First-principles data

- (2×2)-O_fcc/Ir(111) at θ_O = 0.25, surface Ir atom (bonded to O and 9 Ir, and to C of the adsorbate; 1.0 Å below the adsorbate-free surface's top heavy atom) beside the adsorbed product of the step Ru(EtCp)2 → Ru(EtCp)* + EtCp*, coverage 0.98 per nm²: RPBE ΔSCF on r2SCAN+rVV10 geometries (remark: its lab check passed, but had no case like this; the product may have lower forms) core-level Ir 4f7/2 binding energy (from the Fermi level, calibrated to one measured line) 60.75 eV, core-level Ir 4f7/2 binding-energy shift (relative to the substrate's own line) -0.06 eV